Simulation summary

Crystal & Symmetry & Case & Functional & Remark & Result & expt. \\
\hline
InAlAsSb & R3m & (11-20) surface, 6.5 Å film & DFT (PBEsol) & doubtful: it includes the strain energy of another functional's geometry & surface energy per unit area 0.5 J m-2 & - \\
SnO$_{2}$(0001) surface & P3$_{2}$21 & t$_{film}$ = 6.4 Å & DFT (PBE) & - & surface energy per unit area 0.8 J m-2 & - \\
ordered MoS$_{0.25}$Se$_{1.75}$ & P3m1 & neutral H in an interstitial position, 36-atom supercell, referenced to the pure elements & DFT (r2SCAN) & doubtful: it includes the strain energy of another functional's geometry & defect formation enthalpy ΔH$_{f}$ 1.3 eV & - \\
TlGaSeTe & P3m1 & nanosheet, number of layers: 1 & DFT (LDA) & - & hole effective mass m$_{h}$* harmonically averaged over directions 3.349 m₀ & - \\
ZrTiCoSi$_{2}$ & I-4m2 & Hf at the Zr position, sublattice concentration 1/5 & revPBE & doubtful: it includes the strain energy of another functional's geometry & substitution energy E$_{sub}$ 0.3 eV & - \\
rock salt SnSe & Fm-3m & neutral vacant Se site, 32-site supercell, μ_Se at the Se-rich limit & DFT (LDA) & doubtful & defect formation enthalpy ΔH$_{f}$ 2.1 eV & - \\
TiVS$_{2}$Se$_{2}$ & - & nanosheet & DFT (PBE) & - & magnetic moment per atom 0.1 μB per atom & - \\
diamond cubic Si & Fd-3m & (111) surface, 12.6 Å film, hydrogen-capped & DFT (PBE) & - & surface energy referenced to the bulk and molecular H$_{2}$ 0.117 J m-2 & - \\
LiMgH$_{3}$ & R3c & - & hybrid DFT (HSE06) & - & calculated E$_{g}$ 5.1 eV & - \\
SnGeO4 & Cmmm & (100) surface, 9.8 Å film & RPBE & - & ionization energy 7.6 eV & - \\
orthorhombic tridymite (SiO$_{2}$) & C222$_{1}$ & (110)-oriented surface, t$_{film}$ = 8.8 Å & HSE06@PBE & - & ionization energy 8.5 eV & SiO2 (amorphous): ionisation energy 9.4 eV \\
Ge2Si & C2/m & (100) surface, 17.8 Å film, hydrogen-capped & DFT (PBEsol) & - & surface energy referenced to the bulk and molecular H$_{2}$ 0.289 J m-2 & - \\
ThPdSn(110) surface & F-43m & t$_{film}$ = 14.2 Å & rev-vdW-DF2 & doubtful: it includes the strain energy of another functional's geometry & surface energy per unit area 1.5 J m-2 & - \\
zinc blende CdS & F-43m & - & DFT (LDA) & - & electron effective mass 0.10 m₀ & CdS (phase not stated): electron mass 0.21 m_e (averaged effective mass) \\
TaSnSe$_{4}$ & P2/m & Ga at the Sn position, sublattice concentration 1/4 & PET-OMat-S (machine-learned potential) & doubtful: it includes the strain energy of another functional's geometry & substitution energy E$_{sub}$ 0.0 eV & - \\
MgHf$_{2}$O$_{5}$(001) surface & Cmcm & t$_{film}$ = 15.5 Å & DFT (PBEsol) & - & mean nearest-neighbour distance 1.972 Å; film thickness t from the outermost nuclear positions 14.48 Å; shortest interatomic contact 1.832 Å & - \\
Ta$_{3}$Ti & Fm-3m & - & DFT (PBE) & - & electronic density of states near the Fermi level (within about 0.4 eV) 1.593 states/eV per atom & - \\
ilmenite NaBiO$_{3}$(11-20) surface & R-3 & t$_{film}$ = 11.2 Å & r2SCAN+rVV10 & - & ionization energy 7.3 eV & - \\
Sn2PtS3Se3 & Cm & sheet, 1 layer & r2SCAN+rVV10 & - & energy of cleavage 0.3 J m-2 & - \\
SnSi2HfO8 & Pmmm & - & MACE-MPA-0 (machine-learned potential) & - & V/N 10 Å³/atom & - \\
anticotunnite Na$_{2}$S(001) surface & - & t$_{film}$ = 8.3 Å & HSE06@PBE & - & ionization energy 4.5 eV & - \\
InB$_{3}$N$_{4}$ & P-43m & - & PET-OMAD-S (machine-learned potential) & - & bulk elastic modulus 270 GPa & - \\
monteponite (CdO) & - & neutral vacant Cd site, 32-atom simulation cell & DFT (PBE) & - & avg. 1NN radial relaxation around the defect (+ outward, − inward) 0.177 Å; displacement d$_{max}$ of the most displaced host atom 0.177 Å & - \\
ordered In$_{0.2}$Ga$_{0.6}$Al$_{0.2}$P(11-20) surface & R3m & t$_{film}$ = 7.8 Å & hybrid DFT (HSE06) & - & ionization energy 5.8 eV & - \\